Calculated properties

At the r2SCAN level, InSr2TeO6 (P21/c, monoclinic) shows a real part of the relative permittivity at 633 nm of 2.4 and an ε2 at 633 nm of 2.0.
According to r2SCAN, Rh4Hf3Y (R-3m, rhombohedral) has a real part of the relative permittivity at 633 nm of -2.6 and an ε2 at 633 nm of 17.